First-principles data

According to rev-vdW-DF2, an ordered monolayer of the phosphonic acid C12H24F3O3P (R-PO(OH)2 → RPO3H* + H*, R = 12,12,12-trifluorododecyl, H* on a surface anion) on bare wurtzite ZnO(10-10) (2.39 molecules per nm², 2 per cell) (remark: not checked against measurements; protons moved, so the layer isn't quite the equation's product) has a reaction energy per molecule (from the uncoated surface and the gas, negative if favourable) of -4.09 eV and a reaction energy per area (from the uncoated surface and the gas, negative if favourable) of -9.8 eV/nm². According to r2SCAN+rVV10 on rev-vdW-DF2 geometries, an ordered monolayer of the alcohol C10H5F17O (R-OH → RO* + ½ H2, R = 1H,1H,2H,2H-perfluorodecyl) on clean (110) facet of RuAl (2.66 molecules per nm², 1 per cell) (remark: this kind of calculation missed its lab check; r2SCAN+rVV10's magnetism here may be an artefact; such changes were mostly too negative) has a change in work function on coating of 0.23 eV.